First-principles data

[transition-state theory on r2SCAN+rVV10] amorphous Al2O3 with 7.2 OH per nm², reaction C3H7Cl2Si* + H2 → C3H8Cl2Si + H* at a full inhibitor layer of trichloro(propyl)silane (bound by Si(nPr)Cl3 + H* → SiC3H7Cl2* + HCl; 2.7 per nm²), 1.11 nm² cell, gas at 10 Pa (remark: this method missed its lab check on layers' densities and losses; a higher saddle may lie on the way; one patch of a glass that a learned potential made; other bonds change too; the slab has a lower form): Arrhenius activation energy of the reaction from the adsorbed state at 250 °C = 2.07 eV, log₁₀ of the Arrhenius prefactor for the surface reaction starting from the adsorbed state, in s⁻¹, at 250 °C = 10.1, log10[k(250 °C)/s⁻¹] for the adsorbed precursor state reacting = -9.8, log10 of the rate constant of the reverse reaction in s⁻¹ at 250 °C = 6.5, log10 of the reactive sticking coefficient at 250 °C = -22.2
[transition-state theory on r2SCAN+rVV10] a-SiO2 slab with 4.1 surface OH per nm², reaction O-H* + Hf(MeCp)2Me2 → O-Hf(MeCp)2Me* + CH4 (Hf(MeCp)2Me2 = dimethylbis(methylcyclopentadienyl)hafnium), 1.45 nm² cell, gas at 10 Pa (remark: this method missed its lab check on sticking probabilities; one patch of a glass that a learned potential made; the slab has a lower form): Arrhenius activation energy of the reaction from the adsorbed state at 250 °C = 0.46 eV, log₁₀ of the Arrhenius prefactor for the surface reaction starting from the adsorbed state, in s⁻¹, at 250 °C = 11.1, log10[k(250 °C)/s⁻¹] for the adsorbed precursor state reacting = 6.7, log10 of the rate constant of the reverse reaction in s⁻¹ at 250 °C = -10.4, log10 of the reactive sticking coefficient at 250 °C = -1.7
[transition-state theory on rev-vdW-DF2//r2SCAN+rVV10] clean (110) facet of W, reaction HfCp(OMe)3 → C8H13HfO3* + H* (by C-H scission; HfCp(OMe)3 = (cyclopentadienyl)trimethoxohafnium) at a full inhibitor layer of butanethiol (bound by BuSH → C4H9* + S* + ½ H2; 2.7 per nm²), 1.48 nm² cell, gas at 10 Pa (remark: not checked against measurements; with estimated vibrations): Arrhenius activation energy of the reaction from the adsorbed state at 250 °C = 0.92 eV, log10[k(250 °C)/s⁻¹] for the adsorbed precursor state reacting = -1.8, log10 of the rate constant of the reverse reaction in s⁻¹ at 250 °C = 3.1, log10 of the reactive sticking coefficient at 250 °C = -13.9
[transition-state theory on optB88-vdW//r2SCAN+rVV10] NH2/NH-terminated amorphous Si3N4 (4.3 NH2/nm², 4.3 NH/nm²), reaction [C5H7O2]* + Mo(CO)6 → [C5H7O2]Mo(CO)5* + CO at a full inhibitor layer of acetylacetone (enol) (bound by Hacac + NH2* → C5H7O2* + NH3; 3.4 per nm²), 1.16 nm² cell, gas at 10 Pa (remark: not checked against measurements; its edge-sharing tetrahedra may be unusually reactive; one patch of a glass that a learned potential made; the slab has a lower form; with estimated vibrations): Arrhenius activation energy of the reaction from the adsorbed state at 250 °C = 1.09 eV, log10[k(250 °C)/s⁻¹] for the adsorbed precursor state reacting = 2.7, log10 of the rate constant of the reverse reaction in s⁻¹ at 250 °C = 9.6, log10 of the reactive sticking coefficient at 250 °C = -8.8
[transition-state theory on rev-vdW-DF2//r2SCAN+rVV10] bare Mo(110), reaction BuCHCH2 → C6H11* + H* (by C-H scission; BuCHCH2 = 1-hexene), 1.12 nm² cell, gas at 10 Pa (remark: this method missed its lab check on sticking probabilities): Arrhenius activation energy of the reaction from the adsorbed state at 250 °C = 0.34 eV, log10[k(250 °C)/s⁻¹] for the adsorbed precursor state reacting = 9.8, log10 of the rate constant of the reverse reaction in s⁻¹ at 250 °C = 3.8, log10 of the reactive sticking coefficient at 250 °C = 0.0
[transition-state theory on optB88-vdW//r2SCAN+rVV10] a-Ta2O5 slab with 4.7 surface OH per nm², reaction [C2H5O]* + MoO2Cl2 → Cl* + [C2H5O]MoO2Cl at a full inhibitor layer of ethanol (bound by EtOH + OH* → C2H5O* + H2O; 4.7 per nm²), 1.27 nm² cell, gas at 10 Pa (remark: not checked against measurements; from a constrained structure, not a true saddle; one patch of a glass that a learned potential made; the products lie above the transition state; the slab has a lower form; with estimated vibrations): Arrhenius activation energy of the reaction from the adsorbed state at 400 °C = 0.31 eV, log10[k(400 °C)/s⁻¹] for the adsorbed precursor state reacting = 10.9, log10 of the reactive sticking coefficient at 400 °C = -1.3
[transition-state theory on ωB97M-V//r2SCAN+rVV10] amorphous HfO2 with 6.7 OH per nm², reaction O-H* + HfCl4 → O-HfCl3* + HCl at a full inhibitor layer of butanethiol (bound by BuSH + OH* → C4H9S* + H2O; 3.3 per nm²), less one molecule per cell,, 1.19 nm² cell, gas at 10 Pa (remark: not checked against measurements; an unconfirmed saddle; one patch of a glass that a learned potential made; with estimated vibrations): Arrhenius activation energy of the reaction from the adsorbed state at 250 °C = 0.89 eV, log10[k(250 °C)/s⁻¹] for the adsorbed precursor state reacting = 4.5, log10 of the rate constant of the reverse reaction in s⁻¹ at 250 °C = 8.6, log10 of the reactive sticking coefficient at 250 °C = 0.0
[transition-state theory on optB88-vdW//r2SCAN+rVV10] clean (0001) facet of Ru, reaction Et2S → C4H9S* + H* (by C-H scission; Et2S = diethyl sulfide), 1.01 nm² cell, gas at 10 Pa (remark: r2SCAN+rVV10 missed its lab check on sticking probabilities): Arrhenius activation energy of the reaction from the adsorbed state at 250 °C = 0.51 eV, log10[k(250 °C)/s⁻¹] for the adsorbed precursor state reacting = 8.0, log10 of the rate constant of the reverse reaction in s⁻¹ at 250 °C = 5.3, log10 of the reactive sticking coefficient at 250 °C = 0.0
[transition-state theory on rev-vdW-DF2//r2SCAN+rVV10] pristine TiN(100), reaction Ru(EtCp)2 → C14H17Ru* + H* (by C-H scission, on the surface's metal atoms; Ru(EtCp)2 = bis(ethylcyclopentadienyl)ruthenium) at a full inhibitor layer of benzotriazole (bound by benzotriazole → C6H4N3* + ½ H2; 5.0 per nm²), less one molecule per cell,, 1.78 nm² cell, gas at 10 Pa (remark: not checked against measurements; from a constrained structure, not a true saddle; with estimated vibrations): Arrhenius activation energy of the reaction from the adsorbed state at 250 °C = 3.69 eV, log10[k(250 °C)/s⁻¹] for the adsorbed precursor state reacting = -22.1, log10 of the reactive sticking coefficient at 250 °C = -35.8